{"formula": "CdSnSeTe", "sg": "R3m", "xc": "r²SCAN", "CBM effective mass [m₀]": 0.45}
{"formula": "AlGa3S4F4", "sg": "P3m1", "xc": "rVV10", "CBM effective mass [m₀]": 0.28}
{"formula": "ZrTi2S3H3Br3", "sg": "Cm", "xc": "rVV10", "CBM effective mass [m₀]": 1.40}
{"formula": "cesium tellurate", "sg": "I4/mmm", "xc": "GGA-PBEsol", "CBM effective mass [m₀]": 0.74}
{"formula": "Mg2PbHg3Se3Te3", "sg": "Cm", "xc": "GGA-PBEsol", "CBM effective mass [m₀]": 0.07}
{"formula": "Lu3ScC2Cl4", "sg": "Pm", "xc": "MS-PBEl", "remark": "doubtful", "CBM effective mass [m₀]": 0.51}
{"formula": "Sr4NBiO", "sg": "I4mm", "xc": "r²SCAN-L", "CBM effective mass [m₀]": 0.13}
{"formula": "SrCaGe2TeS3", "sg": "Pm", "xc": "r²SCAN+rVV10", "CBM effective mass [m₀]": 0.62}
{"formula": "MgBeSe2", "sg": "I-42d", "xc": "DFT-LDA", "CBM effective mass [m₀]": 0.38}
{"formula": "Zn6SSe2Te3", "sg": "Pm", "xc": "r²SCAN", "CBM effective mass [m₀]": 0.14}
{"formula": "ordered AlP0.25As0.75", "sg": "Pmm2", "xc": "HLE17", "CBM effective mass [m₀]": 0.37}
{"formula": "AgY2AsTe2", "sg": "I-4m2", "xc": "r²SCAN+SOC", "CBM effective mass [m₀]": 1.16}
{"formula": "Mg2BeHgZn2TeS5", "sg": "P1", "xc": "r²SCAN", "CBM effective mass [m₀]": 0.23}
{"formula": "ZrHf2S3Se3", "sg": "P3m1", "xc": "HSE06+D3(BJ)", "CBM effective mass [m₀]": 0.55}
{"formula": "KRb2TlCl6", "sg": "R-3", "xc": "HISS", "CBM effective mass [m₀]": 0.84}
{"formula": "InBiS2", "sg": "R3m", "xc": "GGA-PBEsol", "CBM effective mass [m₀]": 0.22}
{"formula": "Li3TaS4", "sg": "P-43m", "xc": "GGA-PBEsol", "remark": "doubtful", "CBM effective mass [m₀]": 1.36}
{"formula": "Zn4Hg2Se4TeS", "sg": "Cm", "xc": "HSE12", "CBM effective mass [m₀]": 0.11}
{"formula": "RbTlI2", "sg": "R3m", "xc": "r²SCAN", "CBM effective mass [m₀]": 0.39}
{"formula": "Ga6NP4As", "sg": "R3", "xc": "HSE", "CBM effective mass [m₀]": 0.13}
{"formula": "InAu2AsSe4", "sg": "P1", "xc": "r²SCAN", "CBM effective mass [m₀]": 0.54}
{"formula": "BaAs", "sg": "P-6m2", "xc": "r²SCAN", "CBM effective mass [m₀]": 0.20}
{"formula": "Y2OS2", "sg": "Ibam", "xc": "r²SCAN+D3(BJ)", "CBM effective mass [m₀]": 0.41}
{"formula": "Sr2Zn3O5", "sg": "Immm", "xc": "HSE", "CBM effective mass [m₀]": 0.33}